First-principles data

1. TiCuSi(210) slab (Pnma, orthorhombic): r2SCAN meta-GGA (remark: on (210), N next to Ti, H to Cu, Si and Ti) E_ads(dissociated NH3, adjacent fragments, r2SCAN) -0.73 eV
2. ordered CdTe0.2S0.8 (I-4m2, tetragonal): the study of doping limits (r²SCAN+rVV10, against HSE06's band edges) CBM energy minus n-type Fermi-level pinning energy -0.50 eV, VBM-referenced Fermi energy at the hole-doping limit -0.23 eV
3. In7Sb24AsS48 (Cm, monoclinic): HSE06+D3 atomic volume 24.4 A^3/atom
4. Sc3MoN4 (P2/c, monoclinic): HSE06 hybrid DFT ΔHf -1.67 eV atom⁻¹
5. Nb24Si48C (C222), no spin: r2SCAN meta-GGA calculated energy band gap 0.00 eV
6. Ag2CuFeO4 (P2/m, monoclinic): r²SCAN+U ΔHf -0.82 eV atom⁻¹
7. Ba2TeBr2 (P-3m1, trigonal): r2SCAN meta-GGA total magnetic moment per atom 0.00 μB per atom
8. γ-Nb4N3(100) slab (I4/mmm, tetragonal): r2SCAN meta-GGA (remark: on (100), next to Nb) H2 dissociation barrier relative to the adsorbed molecule at the r2SCAN level 0.28 eV, E_ads(dissociated H2, adjacent fragments, r2SCAN) -0.86 eV, DFT-r2SCAN transition-state energy for bond cleavage in H2 -0.09 eV
9. Er2Mo3Si4(100) slab (P2_1/c, monoclinic): RPBE adsorption energy of atomic oxygen at the GGA-RPBE level -1.94 eV, adsorption energy of atomic carbon at the GGA-RPBE level 2.11 eV, RPBE adsorption energy difference E_ads(C) − E_ads(O) 4.05 eV
10. La2Pt3GaSi4(101) slab (Ibam, orthorhombic): r2SCAN meta-GGA surface energy γ 1.24 J/m2
11. Ta6SnSb (Pm-3), (100) surface: the study of adsorption in HSE06+D4 (starting from r²SCAN's structures) OH adsorption energy (HSE06+D4) -2.401 eV
12. antiperovskite Gd3AlC: r2SCAN meta-GGA atomic volume 24.2 A^3/atom
13. Sc10Ge3Sb3 (Amm2, orthorhombic): r2SCAN meta-GGA calculated density 4.98 g cm⁻³, formation energy with respect to competing phases 24 meV/atom, cohesive energy 4.65 eV atom⁻¹, total DOS at the Fermi energy 0.69 per eV per atom
14. CaMg28FeCr2O32 (Fmmm, orthorhombic): HSE06 hybrid DFT calculated density 3.78 g cm⁻³, formation energy with respect to competing phases 59 meV/atom
15. Ti5TaN6(131) slab (C2/m, monoclinic): r2SCAN meta-GGA (remark: on (131), O next to Ta, H to N and Ta) H2O dissociation barrier relative to the adsorbed molecule at the r2SCAN level 0.33 eV, DFT-r2SCAN transition-state energy for bond cleavage in H2O -0.371 eV
16. MgFeIr (Imma): r2SCAN meta-GGA calculated density 9.80 g cm⁻³, formation energy with respect to competing phases 49 meV/atom, cohesive energy 4.74 eV atom⁻¹, total DOS at the Fermi energy 0.55 per eV per atom
17. Lu3HfN4 (Cmmm, orthorhombic), neutral vacancy on the nitrogen sublattice, at the N-rich extreme: r2SCAN meta-GGA defect formation enthalpy ΔHf 4.60 eV
18. La5Ru2 (C2/c, monoclinic): r2SCAN meta-GGA shear elastic modulus 14 GPa, tensile modulus 38 GPa
19. Pd5Se2(310) slab (C2/c, monoclinic), slab: large: the study of adsorption in BEEF-vdW (on RPBE's structures) BEEF-vdW ensemble standard deviation of the OOH adsorption energy 0.36 eV
20. B4C (tetraboron carbide) (Cm, monoclinic), silver at an interstitial site: the study of a defect (r²SCAN, against HSE06's band edges) defect formation energy for a midgap Fermi level, minimized over the allowed atomic chemical potentials 7.70 eV, ΔEf of the interstitial (EF at mid-gap, μ of the pure element) 7.70 eV
21. monoclinic germanium monophosphide (C2/m, monoclinic), native germanium interstitial: r²SCAN+rVV10, against HSE06's band edges donor ionization energy 0.89 eV, min(ET − EV, EC − ET) for the deepest defect level 0.22 eV
22. CdZn3Te4 (P-43m): r²SCAN+rVV10 (remark: no self-trapped carrier was found) self-trapped hole (STH) binding energy 0.00 eV
23. AgMg2InTe4 (I-42m, tetragonal), neutral vacancy on the silver sublattice, at the Ag-rich extreme: r²SCAN+rVV10 defect formation enthalpy ΔHf 1.10 eV
24. GeSb4Se4 (P-3m1): r2SCAN meta-GGA total magnetic moment per atom 0.00 μB per atom